an adlayer of Cp on Mo/Si-terminated tetragonal MoSi2(110) (1.61 nm² cell) was studied in RPBE//rev-vdW-DF2 (remark: not checked against measurements), where its mean formation energy per adsorbate at 0.6 per nm², against CH<sub>4</sub>(g) and H<sub>2</sub>(g) equals 6.57 eV, its mean formation energy per adsorbate at 1.2 per nm², against CH<sub>4</sub>(g) and H<sub>2</sub>(g) equals 6.58 eV, its mean formation energy per adsorbate at 1.9 per nm², against CH<sub>4</sub>(g) and H<sub>2</sub>(g) equals 6.73 eV, its mean formation energy per adsorbate at 2.5 per nm², against CH<sub>4</sub>(g) and H<sub>2</sub>(g) equals 6.77 eV, its mean formation energy per adsorbate at 3.1 per nm², against CH<sub>4</sub>(g) and H<sub>2</sub>(g) equals 6.97 eV and its mean formation energy per adsorbate at 3.7 per nm², against CH<sub>4</sub>(g) and H<sub>2</sub>(g) equals 7.22 eV.

Within RPBE//rev-vdW-DF2, SiH<sub>3</sub>SiH<sub>2</sub> on Ni/Si-terminated NiSi(111) with 2.6 preadsorbed PF<sub>3</sub> per nm² (surface cell area 1.16 nm²) (remark: the same calculation in rev-vdW-DF2 missed its lab check on clean surfaces) is found to have an E<sub>form</sub> using SiH<sub>4</sub> gas and H<sub>2</sub> gas as references of 0.18 eV and a ΔE<sub>ads</sub> relative to the clean surface (positive = weaker adsorption) of 0.56 eV.